Simulation summary

## tetragonal CoGaIr4W2 [P4/mmm, tetragonal]
r2SCAN meta-GGA results
formation energy: -0.28 eV/atom

## monoclinic IK5O6 [C2/m, monoclinic]
r2SCAN meta-GGA results
computed least direct gap: 2.51 eV